Simulation summary

At the DFT (PBEsol) level, TaTi3Cu3 [P6mm] shows a ΔEf of -0.05 eV per atom.
At the MACE-MPA-0 (machine-learned potential) level, Ni9HfTi8 [P31m] shows a ΔEf of -0.37 eV per atom.
At the HSE06 hybrid DFT level, monoclinic Zr2Ti3Si4 [P2_1/c, No. 14] (remark: doubtful: it includes the strain energy of another functional's geometry) shows a ΔEf of -1.01 eV per atom.
At the HSE06 hybrid DFT level, Ba2SH2 [P-3m1] shows a ΔEf of -1.26 eV per atom.